Q: What does WC give for BaSrZn2O4 (Amm2, #38) (remark: doubtful: the cell and its end members may not have kept one structure)?
A: The energy of mixing from BaZnO2 and SrZnO2 in the Cmcm structure is 9.358 meV/atom.